TaCoO₄ (space group P2₁/c, no. 14) was studied in r²SCAN+U+rVV10, where its density ρ equals 7.74 g/cm3.